Compound, Symmetry, Case, Functional, Remark, Result
4H-SiC, P63mc, "vacancy of C next to interstitial H, 4H polytype, charge 0, Cs symmetry, local vibrational mode: the highest of 2, mainly a stretch of Si-H", RPBE at r2SCAN's lattice, "rough, as the stretch pulls hard on its neighbours", harmonic frequency calculated in the 96-atom host supercell with one k-point 1413 cm⁻¹
gaseous dmamp⁺, -, "rearranged, cation of: 1-dimethylamino-2-methyl-2-propoxyl radical", ωB97M-V//ωB97X-D3(BJ), -, GS spin multiplicity 1
layered hexagonal (held flat) AlN with In on 8.33% of the cation sites, -, "stress-free, one quasi-random Al44In4N48 cell", r2SCAN+rVV10, -, average effective coordination number of Al 4.5; average bond distance of Al to its bonded neighbors 1.949 Å; average effective coordination number of In 4.9; average bond distance of In to its bonded neighbors 2.139 Å; average effective coordination number of N 4.5; average bond distance of N to its bonded neighbors 1.959 Å
polar orthorhombic Hf0.5Zr0.5O2 (space group 29) with a cation-site Si fraction of 6.25%, -, "zero stress, one Hf15Zr15Si2O64 SQS supercell, coherent switching path through the t-phase", r2SCAN+rVV10, this method missed its lab check; the path passes a structure below both polar states; the tetragonal structure is distorted; real films switch at far lower fields, "homogeneous-switching coercive field from the path's steepest slope, forward 26.1 MV/cm; E_c (intrinsic, max. path slope, backward) 10.0 MV/cm"